one Cu adatom on strained Ag(111) (εxx = εyy = +1.5%); r2SCAN+rVV10 (remark: not checked against measurements); hopping diffusion barrier in the easiest direction: 0.084 eV
zircon-type hafnium(IV) silicate, Sc(Hf), defect charge of -1; DFT-r2SCAN (remark: such values missed their lab check; the frozen core may make Si's shifts 10 to 20% too large); initial-state Si 2p binding-energy shift from the perfect crystal (mean over 2 atoms 3.0 Å from the defect's centre): -0.49 eV; initial-state Si 2p binding-energy shift from the perfect crystal (one atom 3.6 Å from the defect's centre): -0.39 eV